DFT results

Within DFT-HSE06, tetragonal Hf1 Ir2 La1 (space group P4/mmm, tetragonal) is found to have a Debye temperature from elastic constants of 246.5 K.